First-principles data

When gaseous ZnCp2 (name: bis(cyclopentadienyl)zinc) is calculated with G0W0@ωB97X-D3(BJ)//ωB97X-D3(BJ) (remark: not checked against measurements), the binding energy of occupied level 8 counted down from the HOMO, degenerate levels counted once is 14.1 eV, the binding energy of occupied level 9 counted down from the HOMO, degenerate levels counted once is 16.3 eV, the binding energy of occupied level 10 counted down from the HOMO, degenerate levels counted once is 16.5 eV, the binding energy of occupied level 11 counted down from the HOMO, degenerate levels counted once is 16.6 eV, the binding energy of occupied level 12 counted down from the HOMO, degenerate levels counted once is 16.6 eV and the binding energy of occupied level 13 counted down from the HOMO, degenerate levels counted once is 17.0 eV.

We ran G0W0@ωB97X-D3(BJ)//ωB97X-D3(BJ) on gaseous TeCl(OtBu) (name: (tert-butoxo)chlorotellurium) (remark: not checked against measurements) and found that its binding energy of occupied level 8 counted down from the HOMO, degenerate levels counted once is 13.2 eV, its binding energy of occupied level 9 counted down from the HOMO, degenerate levels counted once is 13.6 eV, its binding energy of occupied level 10 counted down from the HOMO, degenerate levels counted once is 14.4 eV, its binding energy of occupied level 11 counted down from the HOMO, degenerate levels counted once is 15.7 eV, its binding energy of occupied level 12 counted down from the HOMO, degenerate levels counted once is 16.1 eV and its binding energy of occupied level 13 counted down from the HOMO, degenerate levels counted once is 18.0 eV.

We ran G0W0@ωB97X-D3(BJ)//ωB97X-D3(BJ) on gaseous SbCl3(PMe3) (name: trichloro(trimethylphosphine)antimony) (remark: not checked against measurements) and found that its binding energy of occupied level 8 counted down from the HOMO, degenerate levels counted once is 14.8 eV, its binding energy of occupied level 9 counted down from the HOMO, degenerate levels counted once is 15.3 eV, its binding energy of occupied level 10 counted down from the HOMO, degenerate levels counted once is 16.0 eV, its binding energy of occupied level 11 counted down from the HOMO, degenerate levels counted once is 16.2 eV, its binding energy of occupied level 12 counted down from the HOMO, degenerate levels counted once is 17.4 eV and its binding energy of occupied level 13 counted down from the HOMO, degenerate levels counted once is 19.4 eV.

When gaseous AlH2(OEt) (name: ethoxodihydridoaluminium) is calculated with G0W0@ωB97X-D3(BJ)//ωB97X-D3(BJ) (remark: not checked against measurements), the binding energy of occupied level 8 counted down from the HOMO, degenerate levels counted once is 16.1 eV, the binding energy of occupied level 9 counted down from the HOMO, degenerate levels counted once is 16.8 eV, the binding energy of occupied level 10 counted down from the HOMO, degenerate levels counted once is 20.5 eV, the binding energy of occupied level 11 counted down from the HOMO, degenerate levels counted once is 24.1 eV and the binding energy of occupied level 12 counted down from the HOMO, degenerate levels counted once is 30.5 eV.